Simulation summary

[PBEsol ΔSCF on r2SCAN+rVV10 geometries] clean MgO(100) surface, surface Mg atom (bonded to 5 O, and to N of the adsorbate; level with the adsorbate-free surface's top heavy atom) beside intact adsorbed aniline, coverage 0.71 per nm²: Mg 2p3/2 BE shift from the substrate signal = 0.41 eV